Calculations on RbAgLaBr5 (space group C2/c) with r2SCAN+rVV10 yield an energy separation between the two highest valence bands of 0.04 eV.